WMoRu$_{6}$ (space group P$\bar{6}$m2, no. 187), Ag substituting for Ru (site 1 of 2), 8.33% Ag by r²SCAN → density of states within about 0.4 eV of the Fermi energy 0.791 states/eV per atom